Simulation summary

When a Ga atom (bonded to 5 O; 3.66 Å from the defect) at an O vacancy (charge 0; the missing O was bonded to 1 In and 3 Zn; nearest metals In at 1.4 Å, Zn at 1.7 Å, Zn at 2.1 Å, Zn at 2.4 Å and Ga at 3.7 Å) in amorphous InGaZnO4 quenched at 270 K/ps is calculated with r²SCAN (remark: such values missed their lab check; a learned potential made the glass; the sign means little, as η is near 1), the ⁷¹Ga quadrupole coupling constant (C_Q) is 15.1 MHz and the quadrupole asymmetry parameter η is 0.92.